Formula; Space group; System; Functional; Remark; Highest-frequency Γ mode without LO–TO splitting [cm-1]
C₂₄H₁₀F₂₄N₁₀Rh₂; P-1; at 0.5 GPa; SevenNet-l3i5+D3(BJ) (machine-learned potential); without LO-TO splitting; 3127